Computed values

| Crystal | Case | Theory | Remark | Areal density of Hf(film)–W(electrode) contacts [per nm²] | d_min(Hf_film–W_electrode) [Å] | Interatomic distance averaged over Hf(film)···W(electrode) contacts [Å] | Areal density of Zr(film)–W(electrode) contacts [per nm²] | d_min(Zr_film–W_electrode) [Å] | Interatomic distance averaged over Zr(film)···W(electrode) contacts [Å] |
|---|---|---|---|---|---|---|---|---|---|
| polar Pca2_1 Hf0.5Zr0.5O2(001) slab between the (110) faces of two tungsten electrodes shorted together | 8 cation planes thick, ordered alloy, bcc W strained to fit the film, abrupt single-domain model, polarization counted from cubic fluorite, with 1 O removed for each outermost cation at its top interface, polarized away from the top interface, at the interface that the polarization points away from | r2SCAN+rVV10 | not checked against measurements | 16.4 | 2.76 | 3.39 | 15.1 | 2.79 | 3.34 |